Simulation summary

Within DFT-PBEsol, NpNi2Pb2 in I4/mmm is found to have a density of 12.39 g/cm³, an average nearest-neighbour interatomic distance of 2.699 Å, a unit cell dimension a of 4.400 Å, a lattice constant c of 10.64 Å and an average nearest-neighbor distance at the 5-coordinate Pb site of 2.589 Å.

Nb₅TiSi₃ in R3, rhombohedral was studied in DFT-r2SCAN, where its density equals 6.258 g/cm³, its average nearest-neighbour interatomic distance equals 2.524 Å, its unit cell dimension a equals 5.852 Å, its lattice constant c equals 16.02 Å and its average nearest-neighbor distance at the 6-coordinate Si site equals 2.531 Å.

Within DFT-PBEsol, NiPt₅ in P4/mmm, tetragonal (ferromagnetic (100) planes stacked antiferromagnetically) is found to have a density of 20.09 g/cm³ and an average nearest-neighbour interatomic distance of 2.659 Å.

Pt₂Ru₃Sc₆ in Immm, orthorhombic was studied in DFT-r2SCAN, where its density equals 8.101 g/cm³, its average nearest-neighbour interatomic distance equals 2.767 Å, its unit cell dimension a equals 4.578 Å, its length of lattice vector b equals 6.311 Å, its lattice constant c equals 13.66 Å and its average nearest-neighbor distance at the 14-coordinate Pt site equals 2.967 Å.

BST50 (BaSrTi₂O₆) in Fm3̄m, cubic was studied in DFT-PBEsol, where its density equals 5.646 g/cm³, its average nearest-neighbour interatomic distance equals 2.135 Å, its unit cell dimension a equals 7.885 Å and its average nearest-neighbor distance at the 6-coordinate Ti site equals 1.971 Å.

Within DFT-r2SCAN, Zn₁₂AuPtSr₂ in I4/mmm, tetragonal is found to have a density of 7.320 g/cm³, an average nearest-neighbour interatomic distance of 2.645 Å, a unit cell dimension a of 6.238 Å, a lattice constant c of 15.77 Å and a first-shell ⟨d⟩ at the Zn site of 2.776 Å.

Experimentally, SbCl3 (Pnma) has a density of 3.14 g/cm³ (288 to 298 K). SbCl3 in Ama2 was studied in rev-vdW-DF2, where its density equals 2.881 g/cm³, its average nearest-neighbour interatomic distance equals 2.411 Å, its unit cell dimension a equals 8.519 Å, its lattice constant c equals 6.096 Å and its first-shell ⟨d⟩ at the Cl site equals 2.416 Å.

Within rev-vdW-DF2, ordered SnS₀.₅Te₁.₅ in P3̄m1, trigonal is found to have a density of 6.237 g/cm³, an average nearest-neighbour interatomic distance of 2.906 Å, a unit cell dimension a of 8.415 Å, a lattice constant c of 5.663 Å and an average nearest-neighbor distance at the 6-coordinate Sn site of 2.959 Å.

Within DFT-r2SCAN, AuMgSb in F4̄3m, cubic ((001) in-plane biaxial strain of -1%) is found to have a density of 8.465 g/cm³, an average nearest-neighbour interatomic distance of 2.796 Å, a minimum distance from Au to its nearest neighbors of 2.796 Å, a largest Au–ligand distance in the first coordination shell of 2.796 Å and a relative change in the (001) interplanar spacing of 1.275 %.

TaSi₆CGe₆ in R3m, rhombohedral was studied in DFT-r2SCAN, where its density equals 4.725 g/cm³, its average nearest-neighbour interatomic distance equals 2.304 Å, its unit cell dimension a equals 3.854 Å, its lattice constant c equals 65.35 Å and its first-shell ⟨d⟩ at the Ta site equals 1.975 Å.

Na2Pt3O4 in Immm was studied in DFT-r2SCAN, where its density equals 10.14 g/cm³, its average nearest-neighbour interatomic distance equals 2.129 Å, its unit cell dimension a equals 3.129 Å, its length of lattice vector b equals 5.430 Å, its lattice constant c equals 13.40 Å and its average nearest-neighbor distance at the 4-coordinate Pt site equals 2.055 Å.

Within DFT-r2SCAN, cubic GaV₄S₈ ((001) in-plane biaxial strain of -1.5%) is found to have a density of 4.007 g/cm³, an average nearest-neighbour interatomic distance of 2.259 Å, a minimum distance from Ga to its nearest neighbors of 2.262 Å, a largest Ga–ligand distance in the first coordination shell of 2.262 Å and a relative change in the (001) interplanar spacing of 1.223 %.